a-HfO2 with an OH site density of 6.7 sites/nm², reaction [C6H6O3P]* + HfCl4 → Cl* + [C6H6O3P]HfCl3* at a full inhibitor layer of phenylphosphonic acid (bound by PhPO3H2 + OH* → PC6H5O3* + H* + H2O; 3.3 per nm²), 1.19 nm² surface unit cell, gas-phase pressure of 10 Pa
functional: transition-state theory on r2SCAN+rVV10
remark: not checked against measurements; from a constrained structure, not a true saddle; in the adsorbed product the ligand only bridges to the surface; one patch of a glass that a learned potential made; the top may be a constrained point on the way into the layer; the top of the way in, as none of the reaction's own was located; with estimated vibrations
log10(k_−1/s⁻¹) for the reverse step at 250 °C: 5.4